Calculations on the gas-phase dissociative electron attachment e⁻ + SnMeEt → SnEt⁻ + CH3 with CCSD(T)//ωB97X-D3(BJ) (remark: not checked against measurements) yield a thermochemical threshold Eth(0 K) of 1.40 eV.
Calculations on dissociative ionization of gaseous CH₂FCF₂ into C₂HF₃ + H⁺ + 2 e⁻ by electron impact (parent molecule: 1,1,2-trifluoroethyl radical) with r2SCAN-D4//ωB97X-D3(BJ) (remark: not checked against measurements) yield a thermochemical threshold Eth(0 K) of 15.58 eV.
With ωB97M-V//ωB97X-D3(BJ), we obtain for the electron-induced ion-pair dissociation of gaseous Fe(CO)₄(PH₃) into CO⁺ and Fe(CO)₃(PH₃)⁻ (remark: not checked against measurements) a thermochemical threshold Eth(0 K) of 14.13 eV.
Calculations on the dissociation of an isolated ZrO₂ molecule into ZrO and O⁻ upon capture of a free electron with r2SCAN-D4//ωB97X-D3(BJ) (remark: not checked against measurements; a ground state's spin is unsure) yield a thermochemical threshold Eth(0 K) of 5.14 eV.
Calculations on the gas-phase dissociative electron attachment e⁻ + GeMe3(OCH2CF3) → GeMe3 + OCH2CF3⁻ with PBE0-D3(BJ)//ωB97X-D3(BJ) (remark: not checked against measurements) yield a thermochemical threshold Eth(0 K) of 1.63 eV.
With r2SCAN-D4//ωB97X-D3(BJ), we obtain for the gas-phase dissociative electron attachment e⁻ + GeMe3(iPr) → GeMe2(iPr)⁻ + CH3 (remark: not checked against measurements) a thermochemical threshold Eth(0 K) of 1.92 eV.
With B2GP-PLYP-D3(BJ)//ωB97X-D3(BJ), we obtain for the ReI₂⁻ + I dissociation channel of electron attachment to an isolated ReI₃ molecule (remark: not checked against measurements) a thermochemical threshold Eth(0 K) of -0.03 eV.
Calculations on the gas-phase ion-pair formation e⁻ + GeHMe2Cl → GeMe2Cl⁺ + H⁻ + e⁻ with ωB97M-V//ωB97X-D3(BJ) (remark: not checked against measurements) yield a thermochemical threshold Eth(0 K) of 9.64 eV.
With PBE0-D3(BJ)//ωB97X-D3(BJ), we obtain for the gas-phase dissociative ionization e⁻ + AlCl(NMe2)2 → AlCl(NMe2)⁺ + NMe2 + 2 e⁻ (remark: not checked against measurements) a thermochemical threshold Eth(0 K) of 10.86 eV.
With B2GP-PLYP-D3(BJ)//ωB97X-D3(BJ), we obtain for the electron-induced heterolytic cleavage GeH₃(SH) → GeH₂(SH)⁺ + H⁻ in the gas phase (remark: not checked against measurements) a thermochemical threshold Eth(0 K) of 10.16 eV.
Calculations on neutral loss of CO on electron ionization of gaseous FeF₂(CO) (products: FeF₂⁺ + CO + 2 e⁻) with r2SCAN-D4//ωB97X-D3(BJ) (remark: not checked against measurements) yield a thermochemical threshold Eth(0 K) of 11.00 eV.
With r2SCAN-D4//ωB97X-D3(BJ), we obtain for the gas-phase dissociative electron attachment e⁻ + RuMe → Ru⁻ + CH3 (remark: not checked against measurements; an atom's spin-orbit lowering may be too small) a thermochemical threshold Eth(0 K) of 1.39 eV.
Calculations on the Zn(OCH₂CF₃)⁻ + Cl dissociation channel of electron attachment to an isolated ZnCl(OCH₂CF₃) molecule with r2SCAN-D4//ωB97X-D3(BJ) (remark: not checked against measurements) yield a thermochemical threshold Eth(0 K) of 2.42 eV.
With PBE0-D3(BJ)//ωB97X-D3(BJ), we obtain for the dissociation of an isolated InH₃(NH₃) molecule into InH₂(NH₃) and H⁻ upon capture of a free electron (remark: not checked against measurements) a thermochemical threshold Eth(0 K) of 2.46 eV.
With PBE0-D3(BJ)//ωB97X-D3(BJ), we obtain for the gas-phase dissociative ionization e⁻ + TaCl4(NHtBu) → TaCl3(NHtBu) + Cl⁺ + 2 e⁻ (remark: not checked against measurements) a thermochemical threshold Eth(0 K) of 16.70 eV.
With B2GP-PLYP-D3(BJ)//ωB97X-D3(BJ), we obtain for the gas-phase dissociative electron attachment e⁻ + ZrCl2(OtBu) → ZrCl(OtBu) + Cl⁻ (remark: not checked against measurements; a ground state's spin is unsure) a thermochemical threshold Eth(0 K) of 1.93 eV.